First-principles data

PBEsol gives PtGdMgGe2 in I-4m2 a DOS near EF (about ±0.2 eV) of 0.275 states/eV per atom, a spin polarization around the Fermi energy of -25.56 %, a Hill-averaged shear modulus GH of 55.55 GPa, a Hill-averaged Young's modulus of 141.6 GPa, an elastic stiffness constant C11 of 159.4 GPa and an elastic stiffness constant C12 of 70.96 GPa.
r2SCAN+D3(BJ)-ATM predicts that Al2Hf2O7 in C2/m has a heat of formation of -3.33 eV per atom.